First-principles data

At the r²SCAN level, a Zn atom (bonded to 4 O; 3.71 Å from the defect) at interstitial H (charge +1; as a hydroxyl; nearest metals Zn at 2.2 Å, Zn at 2.4 Å, Zn at 2.5 Å, Zn at 2.6 Å and Zn at 3.0 Å) in a-In-Zn-O (cation ratio In:Zn = 1:5) (remark: not checked against measurements; a learned potential made the glass; includes a lasting rearrangement of the glass; without the cell's charged background, about 0.2 eV higher per unit of positive charge; with the core hole its sign may differ) shows an initial-state Zn 1s binding-energy shift (relative to its element's mean in the defect-free film) of 0.05 eV and an initial-state Zn 1s binding-energy shift (relative to the same atom without the defect) of 0.03 eV. At the r²SCAN level, an O atom (bonded to 4 Zn; 2.96 Å from the defect) at an O vacancy holding one H (charge -1; as H on metal; the missing O was bonded to 1 Ga and 3 Zn; nearest metals Ga at 1.7 Å, Zn at 1.9 Å, Zn at 2.1 Å, Zn at 2.3 Å and Ga at 3.5 Å) in amorphous Ga-Zn oxide (Ga:Zn = 1:2) (remark: such values missed their lab check; a learned potential made the glass; metals trap two of the electrons, and in HSE06 such forms are almost never as stable as charge +1) shows a quadrupole coupling C_Q of ¹⁷O of -1.04 MHz and a field-gradient asymmetry η of 0.39. At the r²SCAN level, the O-Ti pair (ON–TiAl) in wurtzite AlN (charge -1, C1 symmetry, atom: the defect's O, with 3 Al and 1 Ti as neighbours) shows a single-atom (Einstein) wavenumber (stiffest axis, with all other atoms held) of 611 cm-1, a single-atom (Einstein) wavenumber (middle axis, with all other atoms held) of 467 cm-1 and a single-atom (Einstein) wavenumber (softest axis, with all other atoms held) of 429 cm-1. According to B2GP-PLYP-D3(BJ)//ωB97X-D3(BJ), the gas-phase dissociative ionization e⁻ + MgCl(NEtMe) → MgCl + NEtMe⁺ (rearranged) + 2 e⁻ (remark: not checked against measurements) has a thermochemical threshold energy at 0 K of 8.08 eV. At the rev-vdW-DF2 level, CH3OH adsorbed on Al-terminated Ni2Al3(10-11) (remark: this method missed its lab check on binding energies) shows a harmonic free energy of adsorption at 10 Pa (200 °C) of 0.25 eV, a harmonic free energy of adsorption at 10 Pa (300 °C) of 0.48 eV and a harmonic free energy of adsorption at 10 Pa (400 °C) of 0.71 eV. At the HSE06 level, the In-vacancy pair (InGa–VGa) in monoclinic Ga2O3 (charge -1, spin 1, on the Ga site with 4 O at a mean 1.84 Å and the Ga site with 6 O at a mean 2.00 Å, about Cs symmetry, nucleus: O with 4 Ga at 1.87 to 2.09 Å, 2.74 Å from the atom with the most spin, mean of 2 alike) shows a principal ¹⁷O hyperfine value (smallest in size) of 0.09 MHz, a principal ¹⁷O hyperfine value (middle in size) of 0.10 MHz, a principal ¹⁷O hyperfine value (largest in size) of -6.95 MHz and a core-polarization part of the isotropic ¹⁷O hyperfine coupling of 1.82 MHz. At the PBE0-D3(BJ)/SMD//B3LYP-D4 level, the cleavage of the Si–Ge bond by aqueous OH⁻ in the SiF3-Ge(SiH3)3 cluster model of SiGe (1 M etchant, 3 more waters treated explicitly, associative channel) (remark: this method missed its lab check; in ωB97M-V/SMD it lies below a neighboring minimum, so is no barrier from that side) shows a Gibbs energy of the fourth transition state relative to the separated reactants (H transfer, 25 °C) of -59.0 kJ/mol and a Gibbs energy of the fifth transition state relative to the separated reactants (H transfer, 25 °C) of -59.2 kJ/mol. At the r²SCAN level, Br migration by the interstitial mechanism in OsAl (Pm-3m) (at the highest saddle for diffusion in three dimensions, Br next to 3 Al and 2 Os) shows a shortest Br-Al distance of 2.14 Å, a shortest Br-Os distance of 2.27 Å, a distance of Br from the nearest ideal Al site of 1.48 Å and a length of Br's hop of 1.30 Å. According to r²SCAN on HSE06 geometries, the C-W pair (CO–WHf) in ordered Hf0.5Zr0.5O2 (Pc) (polar orthorhombic phase, Hf and Zr in alternate (001) planes, charge +1, spin 1/2, on the O site with 2 Hf and 1 Zr at a mean 2.11 Å, about C1 symmetry, nucleus: O with 2 Hf at 2.03 to 2.17 Å and 1 Zr at 2.15 Å, 2.7 Å from the atom with the most spin) (remark: this charge is never the stable one) has a quadrupole coupling eQVzz/h of ¹⁷O of 1.65 MHz and a net spin on the atom (in its Voronoi cell) of 0.025 electrons. At the r²SCAN level, a Si dangling bond (backed by two Si and one Ge, a model of the Pb1 centre) near the interface of SiO2 on Si0.75Ge0.25(001) coherently strained to Si (1.0 Å into the Si0.75Ge0.25 from interface 1, total charge 0, reaction: Si-F + H2O → Si-OH + HF) (remark: one path at one site in one model; a higher saddle may be missing; not checked against measurements) shows an energy of the transition state relative to the neutral passivated site alone and H2O in the gas of 1.19 eV. At the PBEsol on HSE06 geometries level, the C-Mg pair (CAl–MgAl) in alpha-Al2O3 (R-3c) (charge +3, spin 3/2, about C1 symmetry, nucleus: Al with 6 O at 1.83 to 2.02 Å, 2.02 Å from the atom with the most spin) (remark: the ground state is unsure) shows a quadrupole coupling eQVzz/h of ²⁷Al of 6.25 MHz and a net spin on the atom (in its Voronoi cell) of -0.011 electrons. At the r²SCAN+rVV10 on rescaled rev-vdW-DF2 geometries level, the H/Pd(111) adlayer (10.1 at./nm² of H) (remark: the same calculation in rev-vdW-DF2 missed its lab check on pure metals) shows a mean adsorption energy per H atom (H taken from gaseous ½ H2, negative if exothermic) of -0.65 eV.